DFT results

| compound | symmetry | system | functional | remark | net magnetization [Bohr magnetons per atom] |
|---|---|---|---|---|---|
| Mn3Pd5 | P2/m | - | vdW-DF2 | - | 0.00 |
| MnAu3 | I4/mmm | - | GGA-PBEsol | not the ground state | 1.08 |
| YCr2AlO6 | R3 | R3 configuration, 62% heteroatomic pairs | GGA-PBEsol | not the ground state | 0.60 |
| SmRhP | I41md | - | r2SCAN meta-GGA | - | 1.80 |
| Cr2TaNb2N5 | P1 | - | GGA-PBEsol | - | 0.40 |
| MnPt2Co3 | C2/m | +1.5% uniaxial strain along [010], other dimensions held | GGA-PBEsol | - | 1.44 |
| MnIrO4 | P2/m | - | r2SCAN meta-GGA | doubtful | 0.34 |
| LiGaMn2O6 | R3 | ferromagnetically ordered | r2SCAN meta-GGA | - | 0.60 |
| GdAlH6 | R-3m | on the lattice of PrAlH6 | WC | - | 0.88 |
| Sc2MnZn | Cmmm | spiral order, spins rotating in 120° steps | WC | - | 0.00 |
| Fe3Pt4In | Pmmm | lattice parameters set to Fe3Pt4Al values | DFT-LDA | - | 1.14 |
| Mn6SSeTe4 | P3m1 | - | r2SCAN meta-GGA | - | 2.50 |
| CrGaBr2F | P4/mmm | spins alternating (110) planes | GGA-PBEsol | - | 0.00 |
| U2O2Cl5 | Cmmm | - | r²SCAN+SOC | - | 0.31 |
| SrNiMnGe2 | I-4m2 | (110) in-plane biaxial strain of -0.5% | GGA-PBEsol | - | 0.55 |
| triiron boride (Fe3B) | Pnma | under uniaxial strain of +1% in the [001] direction | r2SCAN meta-GGA | - | 1.71 |
| ScHf2Fe9 | R-3m | under uniaxial strain of -3% in the [0001] direction | GGA-PBEsol | - | 1.04 |
| CrWN2 | Cm | - | r2SCAN meta-GGA | - | 0.00 |
| ScTi4Tl5 | P4/mmm | - | r2SCAN meta-GGA | - | 0.03 |
| Co2Pt2Ni | Imm2 | (001) in-plane biaxial strain of -2.25% | TM | - | 1.00 |
| EuMg5 | Cmmm | - | r2SCAN meta-GGA | not the ground state | 1.23 |
| BaCuO2 | P4/nmm | - | r2SCAN meta-GGA | doubtful | 0.25 |
| MnPd4Pt | C2/m | (001) in-plane biaxial strain of +1% | mTASK | - | 0.00 |
| Rb3OsSe4 | I4/mmm | - | GGA-PBEsol | - | 0.12 |
| V2Re2STe7 | P3m1 | - | rVV10 | - | 0.26 |
| UPb | I41/amd | - | HSE06 hybrid DFT | - | 1.57 |
| Fe5Sn2Si | Cmmm | under uniaxial strain of -1.5% in the [010] direction | HSE06 hybrid DFT | not the ground state; doubtful: the run may have ended in a false, metastable or unconverged electronic or spin state | 1.16 |
| CoNiCu3Al5 | P4mm | - | vdW-DF-C09 | - | 0.05 |
| EuCuSBr | P4/nmm | - | MS1 | - | 1.73 |
| FeIrPt6 | I4/mmm | - | WC | - | 0.55 |
| UAl2 | Fd-3m | - | optB88-vdW | - | 0.74 |
| MnTiVSe4 | Cm | collinear uudd ordering | GGA-PBEsol | - | 0.00 |